First-principles data

[r²SCAN] HfZr3N4 (space group No. 123), (110) surface plane, 11.4 Å film: average nearest-neighbor distance = 2.226 angstrom, distance between the top and bottom atomic planes of the slab = 9.380 angstrom, shortest interatomic distance = 2.139 angstrom
[r²SCAN] Zr2PbC MAX phase, (11-20) surface plane, 6.7 Å film: average nearest-neighbor distance = 2.417 angstrom, distance between the top and bottom atomic planes of the slab = 5.027 angstrom, shortest interatomic distance = 2.155 angstrom
[r²SCAN] TaNb7 (space group No. 139), (100) surface plane, 11.6 Å film: average nearest-neighbor distance = 2.784 angstrom, distance between the top and bottom atomic planes of the slab = 9.176 angstrom, shortest interatomic distance = 2.749 angstrom
[r²SCAN] CdHg2Te3 (space group No. 119), (100) surface plane, 4.6 Å film: average nearest-neighbor distance = 2.763 angstrom, distance between the top and bottom atomic planes of the slab = 2.910 angstrom, shortest interatomic distance = 2.762 angstrom
[GGA-PBEsol] Co3Ga2 (space group No. 123), (110) surface plane, 4.0 Å film: average nearest-neighbor distance = 2.408 angstrom, distance between the top and bottom atomic planes of the slab = 2.666 angstrom, shortest interatomic distance = 2.299 angstrom
[r²SCAN] V7Rh (space group No. 139), (100) surface plane, 6.3 Å film: average nearest-neighbor distance = 2.508 angstrom, distance between the top and bottom atomic planes of the slab = 4.189 angstrom, shortest interatomic distance = 2.466 angstrom
[GGA-PBEsol] CeCoGe (space group No. 129), (100) surface plane, 6.1 Å film: average nearest-neighbor distance = 2.470 angstrom, distance between the top and bottom atomic planes of the slab = 4.396 angstrom, shortest interatomic distance = 2.364 angstrom
[r²SCAN] MgNi2Al (space group No. 225), (110) surface plane, 10.3 Å film: average nearest-neighbor distance = 2.485 angstrom, distance between the top and bottom atomic planes of the slab = 8.870 angstrom, shortest interatomic distance = 2.418 angstrom